Calculated properties

Compound & Space group & System & Theory & DOS near E$_{F}$ (about ±0.2 eV) [states/eV per atom] & Electron spin polarization in an energy window around E$_{F}$ [%] & Largest on-site spin moment [Bohr magnetons] \\
\hline
InAg$_{4}$Mn$_{3}$ & No. 139 & on the lattice of Mn3Pd4In & r2SCAN & 0.387 & -26.76 & 3.982 \\